r2SCAN gives TiRu2Ge (space group P4/mmm) (remark: doubtful: the k-mesh, or the interpolation on it, may be too coarse) a linear thermal expansion coefficient perpendicular to the c axis at room temperature of 6.316 ppm/°C and a linear expansion coefficient α_∥c at room temperature of 9.948 ppm/°C.
BEEF-vdW gives the Ti-Ru-Co-Ga compound TiRuCoGa (space group F4̄3m, cubic) (at 2 GPa) a mean atomic volume of 13.2 Å3/atom.
LDA gives ordered W₀.₅Mo₀.₅Ru₂Cu (space group Amm2, orthorhombic) a computed E_gap of 0.00 eV.
PBEsol gives the Y-Hf-Pt-Zn compound YHfPt₄Zn₂ (space group P6̄m2, hexagonal) a compression modulus of 162 GPa.
HSE12s gives the Lu-In-Al compound LuIn₂Al (space group P4/mmm, tetragonal) a stiffness matrix element C33 of 106.3 GPa, a stiffness matrix element C44 of 33.61 GPa, a Poisson's ratio ν_H in the Hill approximation of 0.265, a longitudinal sound velocity v_l (polycrystalline) of 3.722 km/s, a polycrystalline transverse sound velocity of 2.104 km/s and a Debye temperature from elastic constants of 247.6 K.
rev-vdW-DF2 gives the Cu-Ag-Al compound CuAgAl₁₀ (space group C2/m, monoclinic) (remark: doubtful: it includes the strain energy of another functional's geometry) a ΔH_mix relative to AgAl₅ (P3̄m1) and CuAl₅ (P3̄m1) of 7.880 meV per atom.
r2SCAN gives FeNi₂ZnN (iron nickel zinc nitride) (space group P4/mmm, tetragonal) a mean atomic volume of 10.7 Å3/atom.
r2SCAN gives Sn2Si3Ge3 (space group Pm) (+2% uniaxial strain along [001], other dimensions held) a lowest zone-center optical phonon frequency (negative if imaginary) of 50.61 cm-1.
PBEsol predicts that TaMo5 (space group Cmmm) has a resistivity ρ at 300 K of 5.9 uOhm cm.
PBEsol gives ordered Sn₀.₂₅Ge₀.₁₂₅Si₀.₆₂₅ (space group P3m1, trigonal) (+1.6% biaxial strain in the (0001) plane, other dimensions held) (remark: without LO-TO splitting) a top zone-centre optical mode of 441 cm-1.
r2SCAN+SOC predicts that K₂BaTa₂O₇ (potassium barium tantalum oxide) (space group I4/mmm, tetragonal) (at 8 GPa) has a computed E_gap of 2.63 eV.
PBEsol predicts that the Nb-Ni-Ga compound NbNi₄Ga (space group C2/m, monoclinic) has a compression modulus of 205 GPa.